| Formula | Symmetry | System | Method | Result |
|---|---|---|---|---|
| hcp Ag | - | +2.25% shear strain between [0001] and [11-20] | PET-OMat-S (machine-learned potential) | lowest Γ-point phonon frequency excluding acoustic modes (imaginary reported as negative) 62.23 cm-1 |
| orthorhombic ordered Zn<sub>0.5</sub>Cd<sub>0.5</sub>S<sub>0.25</sub>Se<sub>0.5</sub>Te<sub>0.25</sub> | Amm2 | - | BEEF-vdW | atomic volume 27.7 A^3/atom |
| tetragonal Ba<sub>3</sub>Bi<sub>2</sub>O<sub>5</sub>Se | P4/mmm | - | GGA-PBEsol | ΔE<sub>f</sub> -1.90 eV per atom |
| Hg2SnGeAs4 | I-4 | - | SevenNet-0 (machine-learned potential) | polycrystalline shear modulus in the Voigt-Reuss-Hill approximation 11.60 GPa; aggregate Young's modulus Y (VRH) 32.13 GPa; C<sub>11</sub> 60.01 GPa; C<sub>12</sub> 40.38 GPa; C<sub>13</sub> 40.54 GPa; C<sub>33</sub> 56.18 GPa |